Computed values

With DFT (r2SCAN), we obtain for Cd8La2LiZn (space group Pmm2, No. 25) (remark: doubtful: the cell and its end members may not have kept one structure) a mixing energy relative to Cd4LaZn and Cd4LaLi in the Pmma structure of 1.507 meV per atom.